DFT results

* CoInMn (No. 107): PET-OMat-S (machine-learned potential) bulk modulus K 110 GPa
* In5N4P (No. 119): MACE-MPA-0 (machine-learned potential) bulk modulus K 96 GPa
* CdCu7 (No. 225): PBEsol bulk modulus K 150 GPa
* Mn4NiPd4 (No. 139): MACE-MPA-0 (machine-learned potential) bulk modulus K 107 GPa
* Co4CuTi3 (No. 166): PBEsol bulk modulus K 205 GPa
* YRu2NiGa4 (R-3m): r²SCAN bulk modulus K 130 GPa
* RuIr4Ni (Amm2): SevenNet-l3i5 (machine-learned potential) bulk modulus K 301 GPa
* wurtzite BeTe (P63mc): WC bulk modulus K 60 GPa [measured: BeTe (F-43m): bulk modulus 66.8 GPa]
* GeNi2S4 (No. 227): LDA bulk modulus K 107 GPa
* Cd4HgSTe4 (Cm): Stillinger-Weber (force field) bulk modulus K 46 GPa
* AgO3Ta (No. 221), cell parameters taken from KTaO3: PBEsol bulk modulus K 197 GPa
* ordered TaPdAl0.5In0.5 (No. 115): r²SCAN bulk modulus K 160 GPa